Simulation summary

Ni₃Ir₂Co₄ [C2/m, monoclinic] by r²SCAN => mean nearest-neighbour (NN) distance of iridium for a coordination number of 12 2.554 angstrom, mean nearest-neighbour (NN) distance of cobalt for a coordination number of 12 2.548 angstrom